Calculated properties

crystal; symmetry; functional; remark; highest zone-center phonon [cm⁻¹]
Sc3Sn2Ta; No. 164; PET-OMAD-S (machine-learned potential); without LO-TO splitting; 263
Ag2NiO2Se2Sr2; No. 139; MACE-MPA-0 (machine-learned potential); without LO-TO splitting; 469
SrSnF6; R-3m; GGA-PBEsol; without LO-TO splitting; 579
Ca3PdGa3Sn2; P-62m; PET-MAD-S 1.6 (machine-learned potential); without LO-TO splitting; 218
CoCu2In3; No. 164; r²SCAN; without LO-TO splitting; 173
CoGeRh2; No. 139; GGA-PBEsol; without LO-TO splitting; 255
Fe3MoNb2; No. 166; GGA-PBEsol; without LO-TO splitting; 317
AgMn2Se4Sn; No. 121; MACE-MPA-0 (machine-learned potential); without LO-TO splitting; 184